Crystal & System & Functional & ¹³C hyperfine tensor eigenvalue with the smallest absolute value [MHz] & ¹³C hyperfine principal value A$_2$ (intermediate in magnitude) [MHz] & Largest-magnitude principal component of the carbon-13 HFC tensor [MHz] & Core polarisation term of the ¹³C isotropic HFCC [MHz] \\
\hline
4H-CSi & Al-for-Si substitution next to a Cl-for-C substitution (Al$_{\mathrm{Si}}$–Cl$_{\mathrm{C}}$), 4H polytype, charge +1, spin 1/2, on the hexagonal site of C and the hexagonal site of Si, about Cs symmetry, nucleus: C with 4 Si at 1.83 to 1.91 Å, 1.83 Å from the atom with the most spin & HSE06 & 26.2 & 26.4 & 30.8 & 0.37 \\